Computed values

BeHgMg2S4 in R3m by PBEsol -> elastic Debye temperature 264.2 K